1. Ir3Rh3Pt2Al8 (space group Fmm2, no. 42), Fmm2-type order, 57% pairs of dissimilar atoms: r²SCAN formation energy -1.1 eV atom⁻¹
2. Ba2Ni2Pd2Sb3 (space group I-4m2, no. 119): LDA (remark: doubtful: it includes the strain energy of another functional's geometry) formation energy -0.5 eV atom⁻¹
3. Mn2Fe2PdNi3 (space group C2/m): HSE06 (remark: doubtful: it includes the strain energy of another functional's geometry) formation energy 0.0 eV atom⁻¹
4. CsCl-type HfIr: RPA@PBEsol (remark: doubtful: it includes the strain energy of another functional's geometry) formation energy -0.9 eV atom⁻¹; vs measured: HfIr (phase not stated): formation enthalpy = -196.1 kJ/mol (crystal structure not reported)